DFT results

Compound	Space group	Case	Theory	Remark	Result
monoclinic ordered Ba2SeBr0.5Cl1.5	Cm, no. 8	in the Sr4Se2BrCl3 lattice	r2SCAN	-	computed min. direct gap 3.332 eV
orthorhombic Ni1 Pt1 Ru2	Cmmm, no. 65	-	HSE06	-	computed VBM–CBM gap 0.0 eV
rhombohedral Al1 S2 Sn1	R-3m, no. 166	-	PBEsol	-	wavenumber of the lowest-lying optical phonon at the Brillouin zone centre (negative if imaginary) 14.18 1/cm
rhombohedral Mg1 Pt3 Se8	R-3m, no. 166	-	HSE06+D3(BJ)	-	mean atomic volume 21 A^3/atom
rhombohedral Cs2 O8 Pb1 S2	R-3m, no. 166	-	r2SCAN	-	average electronic part of the relative permittivity 2.897; long-wavelength refractive index n_∞ averaged over polarisation directions 1.702; linear birefringence (e-ray index minus o-ray index) -0.068
tetragonal As2 Ba1 Pt2	I4/mmm, no. 139	-	AM05	-	electronic density of states near the Fermi level (within about 0.2 eV) 0.464 states/eV per atom
MgZn2Cl6	C2/m	-	r2SCAN+D3(BJ)	-	mean atomic volume 21 A^3/atom
LaYMo2N6	Pm	-	MACE-MPA-0+D3(BJ) (machine-learned potential)	-	mean atomic volume 16 A^3/atom
PtSSe	C2/m	+2.4% biaxial strain in the (100) plane	optPBE-vdW	-	mean atomic volume 23 A^3/atom
Y6WO12	R-3	-	HSE06	-	computed VBM–CBM gap 4.7 eV
orthorhombic Na1 S1 Te1 Y1	Cmmm, no. 65	-	HSE06	-	electron band mass 0.37 m0
Be2MgCdSe4	I-4	-	PBEsol	-	computed min. direct gap 2.290 eV
rhombohedral As2 In5 N3	R-3m, no. 166	-	r2SCAN	-	bulk elastic modulus 112 GPa
orthorhombic Cr4 N1	Cmmm, no. 65	pressure: 2.5 GPa	AM05	-	mean atomic volume 10 A^3/atom
tetragonal Al8 Co1 Fe1 Mn2	I4/mmm, no. 139	-	MS0	doubtful	heat of formation -0.3 eV per atom
Ir4PdAuZn6	I4/mmm	+2% uniaxial strain along [001], other dimensions held	PET-MAD-S 1.6 (machine-learned potential)	without LO-TO splitting	highest-frequency Γ mode without LO–TO splitting 222 1/cm
orthorhombic In1 Mg3 Ni2 Rh2	Fmmm, no. 69	ε_biax = +3% in the (100) plane	MS-PBEl	-	mean atomic volume 15 A^3/atom
monoclinic ordered CaZr0.5Ti0.5O3	C2/m, no. 12	-	HSE06	-	computed VBM–CBM gap 4.4 eV
In3Al2P3As2	Imm2	+2% biaxial strain in the (001) plane, other dimensions held	GFN1-xTB (tight binding)	without LO-TO splitting	highest-frequency Γ mode without LO–TO splitting 357 1/cm
ScAlSi	I41md	-	PBEsol	-	mean atomic volume 18 A^3/atom
monoclinic La10 N1 P1	P2/m, no. 10	-	PET-OMAD-S (machine-learned potential)	-	mean atomic volume 32 A^3/atom
tetragonal Mn1 O6 Sr2 Te1	I4/m, no. 87	-	r2SCAN	not the ground state	lattice constant a 5.642 Å; lattice constant c 8.143 Å; volumetric mass density 5.814 g/cm3; average nearest-neighbor distance 2.087 Å
monoclinic C2 K1 O2	C2/m, no. 12	-	HLE16	-	average electronic part of the relative permittivity 2.192; long-wavelength refractive index n_∞ averaged over polarisation directions 1.480
monoclinic ordered In0.5Al0.5P0.25Sb0.5As0.25	C2, no. 5	in the Ga2Al2PSb2As lattice	PBEsol	without LO-TO splitting	highest-frequency Γ mode without LO–TO splitting 452 1/cm
trigonal ordered ZnS0.25Se0.75	P3m1, no. 156	ε_biax = -0.5% in the (0001) plane	PBEsol	-	mean atomic volume 21 A^3/atom
cubic Al2 Ni1 Rh1	Fm-3m, no. 225	-	PBEsol	without LO-TO splitting	highest-frequency Γ mode without LO–TO splitting 335 1/cm
hexagonal N2 Se1 Zr2	P63/mmc, no. 194	ε_biax = -0.5% in the (0001) plane	HSE06	-	wavenumber of the lowest-lying optical phonon at the Brillouin zone centre (negative if imaginary) 72.92 1/cm
orthorhombic ordered W0.5Mo0.5Rh	Cmmm, no. 65	-	OFR2	-	mean atomic volume 14 A^3/atom
monoclinic Pb1 S3 Te1 Zn3	Pm, no. 6	-	r2SCAN50	-	mean atomic volume 24 A^3/atom
hexagonal Rb1 Sb1 Zn1	P-6m2, no. 187	in the KZnSb lattice	GW (G0W0 from HSE06)	-	computed min. direct gap 1.656 eV
orthorhombic Pb1 Ta3	Cmcm, no. 63	-	PBEsol	without LO-TO splitting	highest-frequency Γ mode without LO–TO splitting 186 1/cm
orthorhombic O4 Rh1 W1	Cmmm, no. 65	-	r2SCAN	-	bulk elastic modulus 257 GPa